First-principles data

Sn3CuAu2 (R-3c) | DFT (r2SCAN) | heat of formation -0.08 eV atom⁻¹
FeCd2SeTe2 (C2/m) | DFT (PBEsol) | heat of formation -0.09 eV atom⁻¹
GeSi8C (R3m) | hybrid DFT (HSE06) | heat of formation 0.22 eV atom⁻¹
MnFe2PtPd2 (P2/m) | PET-OMat-S (machine-learned potential) (remark: not the ground state) | heat of formation -0.16 eV atom⁻¹